Calculated properties

Formula	Case	Theory	Remark	Result
gas-phase reaction Ru(MeCp)(dmpd) + NH3 → Ru(dmpd)(NH2) + MeCpH	dmpd: 2,4-dimethylpentadienyl	CCSD(T)//PBE0-D3(BJ)	not checked against measurements	ΔH_298K for the reaction 251.0 kJ mol⁻¹
gas-phase reaction CH3CH(CH3)OH → CH3CHCH2 + H2O	-	RPBE//PBE0-D3(BJ)	not checked against measurements	ΔH_298K of reaction 30.7 kJ mol⁻¹
the gas-phase reaction Zr(NHMe)4 → ZrH(NHMe)3 + HN=CH2	-	CCSD(T)//PBE0-D3(BJ)	not checked against measurements	ΔH_298K for the reaction 197.5 kJ mol⁻¹
gas-phase reaction In(OMe)3 + H2O → In(OH)(OMe)2 + MeOH	-	ωB97M(2)//PBE0-D3(BJ)	not checked against measurements	ΔH_298K for the reaction -4.9 kJ mol⁻¹
the gas-phase reaction BMe2(OtBu) → BMe2(OH) + Me2C=CH2	-	ωB97M(2)//PBE0-D3(BJ)	not checked against measurements	ΔH_298K for the reaction 52.3 kJ mol⁻¹
gas-phase reaction GeCl3(NHtBu) → GeCl3(NH2) + Me2C=CH2	-	CCSD(T)//PBE0-D3(BJ)	not checked against measurements	ΔH_298K for the reaction 69.8 kJ mol⁻¹
gas-phase reaction CH3NNH → CH3 + NHN	-	optB88-vdW//PBE0-D3(BJ)	-	ΔH_298K of reaction 208.3 kJ mol⁻¹
gas-phase reaction Ga(NEt2)3 + NH3 → Ga(NH2)(NEt2)2 + HNEt2	-	ωB97M-V//PBE0-D3(BJ)	not checked against measurements	ΔH_298K for the reaction -3.3 kJ mol⁻¹; ΔG_r at 298 K and 1 bar -17 kJ mol⁻¹; ΔG_r at 500 K and 1 bar -29 kJ mol⁻¹; ΔG_r at 700 K and 1 bar -41 kJ mol⁻¹
the gas-phase reaction Si(NEt2)4 + H2S → Si(NEt2)3(SH) + HNEt2	-	ωB97M-V//PBE0-D3(BJ)	not checked against measurements	ΔH_298K for the reaction 2.1 kJ mol⁻¹; ΔG_r at 298 K and 1 bar -19 kJ mol⁻¹; ΔG_r at 500 K and 1 bar -31 kJ mol⁻¹; ΔG_r at 700 K and 1 bar -43 kJ mol⁻¹
gas-phase reaction BCl2(NEt2) → BHCl2 + EtN=CHMe	-	PBE0-D3(BJ)	not checked against measurements	ΔH_298K for the reaction 220.1 kJ mol⁻¹; reaction entropy ΔS_r (298 K, 1 bar) 190 J/(mol K)
gas-phase reaction CH2CHCCH → CHCCCH + H2	-	CCSD(T)//PBE0-D3(BJ)	not checked against measurements	ΔH_298K of reaction 171.5 kJ mol⁻¹
gas-phase reaction Mo(N(CH3)2)4 + HOSiH2OSiH2OH → Mo(OSiH2OSiH2OH)(N(CH3)2)3 + HN(CH3)2	second reactant: a molecular model of a pair of neighbouring silanols; surface modeled: silica	ωB97M-V//ωB97X-D3(BJ)	not checked against measurements	298 K reaction enthalpy -58.4 kJ mol⁻¹; ΔG_r at 1 bar and 100 °C -49.8 kJ mol⁻¹; ΔG_r at 1 bar and 200 °C -47.5 kJ mol⁻¹; ΔG_r at 1 bar and 300 °C -45.1 kJ mol⁻¹; ΔG_r at 1 bar and 400 °C -42.6 kJ mol⁻¹
the gas-phase reaction SiCl3(NEtMe) → SiHCl3 + MeN=CHMe	-	CCSD(T)//PBE0-D3(BJ)	not checked against measurements	ΔH_298K for the reaction 147.0 kJ mol⁻¹
gas-phase reaction CoCp(CO)2 + HF → CoF(CO)2 + CpH	-	PBE0-D3(BJ)	not checked against measurements; a ground state's spin is unsure	ΔH_298K for the reaction 108.0 kJ mol⁻¹; reaction entropy ΔS_r (298 K, 1 bar) 64 J/(mol K)
gas-phase conversion of Zn(C2H5)2 to Zn(C2H5)(SiH3) via silylation by Si2H6 with release of SiH3CH2CH3	-	ωB97M-V//ωB97X-D3(BJ)	not checked against measurements	298 K reaction enthalpy -47.7 kJ mol⁻¹; ΔG_r at 1 bar and 100 °C -52.7 kJ mol⁻¹; ΔG_r at 1 bar and 200 °C -53.9 kJ mol⁻¹; ΔG_r at 1 bar and 300 °C -55.1 kJ mol⁻¹; ΔG_r at 1 bar and 400 °C -56.3 kJ mol⁻¹
gas-phase reaction SnH3(OEt) → SnH2 + EtOH	-	ωB97M(2)//PBE0-D3(BJ)	not checked against measurements	ΔH_298K for the reaction 98.3 kJ mol⁻¹
gas-phase formation of ZnHCl and AlH2Cl from ZnCl2 and AlH3 via ligand exchange	-	ωB97M-V//ωB97X-D3(BJ)	not checked against measurements	298 K reaction enthalpy -54.8 kJ mol⁻¹; ΔG_r at 1 bar and 100 °C -61.1 kJ mol⁻¹; ΔG_r at 1 bar and 200 °C -63.1 kJ mol⁻¹; ΔG_r at 1 bar and 300 °C -65.2 kJ mol⁻¹; ΔG_r at 1 bar and 400 °C -67.4 kJ mol⁻¹
gas-phase reaction PH2(SH) → PH + H2S	-	CCSD(T)//PBE0-D3(BJ)	not checked against measurements	ΔH_298K for the reaction 210.4 kJ mol⁻¹
gas-phase reaction AlH2(NEt2) → AlH3 + EtN=CHMe	-	PBE0-D3(BJ)	not checked against measurements	ΔH_298K for the reaction 174.4 kJ mol⁻¹; reaction entropy ΔS_r (298 K, 1 bar) 163 J/(mol K)
gas-phase reaction Pt(MeCp)(CH3)3 → Pt(MeCp)(CH2)(CH3) + CH4	-	optB88-vdW//PBE0-D3(BJ)	not checked against measurements	ΔH_298K of reaction 73.2 kJ mol⁻¹
gas-phase reaction Al(CH3CH(CH2)CH3)2(dmap) → AlH(CH3CH(CH2)CH3)(dmap) + CH3C(CH2)CH3	dmap: 1-dimethylamino-2-propoxide	RPBE//PBE0-D3(BJ)	the same calculation in ωB97M-V missed its lab check	ΔH_298K of reaction 50.4 kJ mol⁻¹
gas-phase reaction AlH2(hfac) → AlH2 + hfac	hfac: hexafluoroacetylacetonate	PBE0-D3(BJ)	not checked against measurements	ΔH_298K of reaction 560.0 kJ mol⁻¹; reaction entropy ΔS at T = 298 K and p = 1 bar 199 J/(mol K)
the gas-phase reaction Hf(NEt2)4 → Hf(NHEt)(NEt2)3 + C2H4	-	ωB97M-V//PBE0-D3(BJ)	not checked against measurements	ΔH_298K for the reaction 72.3 kJ mol⁻¹; ΔG_r at 298 K and 1 bar 23 kJ mol⁻¹; ΔG_r at 500 K and 1 bar -12 kJ mol⁻¹; ΔG_r at 700 K and 1 bar -46 kJ mol⁻¹
VOCl3 + BH3 → VH(BH2O)Cl3 (addition, gas phase)	-	r2SCAN-D4//ωB97X-D3(BJ)	not checked against measurements	298 K reaction enthalpy -23.3 kJ mol⁻¹